Computed values

| Compound | Space group | Case | Functional | Remark | d_min(S–La), q = -1 [Å] | Magnitude of the S displacement from its lattice site for defect charge -1 [Å] | d_min(S–La), q = -2 [Å] | Magnitude of the S displacement from its lattice site for defect charge -2 [Å] |
|---|---|---|---|---|---|---|---|---|
| hexagonal La2O3 | P-3m1 | S on O's site, on the 1a site with 6 La + 6 O neighbours at a mean 2.94 Å | DD-RSH-CAM | this charge state isn't settled | 2.85 | 0.01 | 2.85 | 0.00 |